Q: What does LAK give for Ti4CSb2P (P-3m1)?
A: The density of states within about 0.2 eV of the Fermi level is 0.635 states/eV per atom.

Task: estimate the SOGGA result for ScSnZn2 (No. 123).
Answer: density of states within about 0.2 eV of the Fermi level 0.285 states/eV per atom, mean Fermi velocity 8.306 10⁵ m/s, shear modulus (Hill average) 58.88 GPa, Young's modulus (Hill average) 144.3 GPa, elastic constant C11 162.3 GPa and elastic constant C12 62.43 GPa

Task: estimate the revTPSS result for IrNiW2 (No. 123).
Answer: density of states within about 0.2 eV of the Fermi level 0.837 states/eV per atom and mean Fermi velocity 4.084 10⁵ m/s

Q: What does AM05 give for B4N2AsP (Pm) (at 3 GPa)?
A: The density of states within about 0.2 eV of the Fermi level is 0.043 states/eV per atom.

Q: What does MS1 give for RuTi2Zn (No. 123) (+1% uniaxial strain along [001])?
A: The density of states within about 0.2 eV of the Fermi level is 0.386 states/eV per atom, the mean Fermi velocity is 3.119 10⁵ m/s, the energy relative to the unstrained cell is 0.437 meV/atom and the uniaxial stress, positive in tension is 1.136 GPa.

Task: estimate the PBEsol result for In2NZn6 (No. 225) (remark: doubtful: the k-mesh, or the interpolation on it, may be too coarse).
Answer: density of states within about 0.2 eV of the Fermi level 0.231 states/eV per atom

Task: estimate the r²SCAN result for AsBaF (No. 63) (remark: doubtful).
Answer: density of states within about 0.2 eV of the Fermi level 0.161 states/eV per atom

Task: estimate the OFR2 result for IrTi7 (No. 200).
Answer: density of states within about 0.2 eV of the Fermi level 1.881 states/eV per atom